DFT results

- LaSnOTe2 (space group P4/nmm): r2SCAN+rVV10 states at Fermi level with spin-orbit coupling 0.23 per eV per atom
- CaScNpO6 (space group P-31c): DFT-r2SCAN energy above hull 72 meV/atom, cohesive energy 6.23 eV/atom, density 5.48 g/cm³, formation energy with spin-orbit coupling -3.215 eV/atom
- AuAg2K2 (space group Immm, no. 71): DFT-r2SCAN volume 28.1 Å³/atom
- SnAu3Ba6 (space group P2_1/m, no. 11): DFT-r2SCAN formation energy -0.65 eV/atom